crystal	theory	remark	decadic logarithm of the forward rate coefficient in s⁻¹ at 200 °C	decadic logarithm of the forward rate coefficient in s⁻¹ at 300 °C	decadic logarithm of the forward rate coefficient in s⁻¹ at 400 °C	log₁₀(k_−1/s⁻¹), reverse step, per site with θ = 1 for each reacting adsorbate, T = 300 °C	log10 of the reactive sticking coefficient at 300 °C
the reaction RhCl3* → RhCl2* + Cl* on Rh(211)	harmonic transition-state theory on rev-vdW-DF2	this method missed its lab check on barriers; it probably has a faster way to split	12.0	12.1	12.1	8.1	0.0
the reaction SiF3CH3* → SiF2CH3* + F* on Si-terminated C54-TiSi2(111)	harmonic transition-state theory on r2SCAN+rVV10//rev-vdW-DF2	the same calculation in rev-vdW-DF2 missed its lab check on barriers	1.2	3.1	4.4	5.8	-10.1